With LAK, we obtain for Fe3GaN in Pm-3m, No. 221 (remark: doubtful: a missing or small moment may come from starting with too little spin, or none) a density of states within about 0.2 eV of the Fermi level of 0.659 states/eV per atom.
With rev-vdW-DF2, we obtain for Ge2Ga2S5 in P-3m1, No. 164 a density of states within about 0.2 eV of the Fermi level of 0.111 states/eV per atom.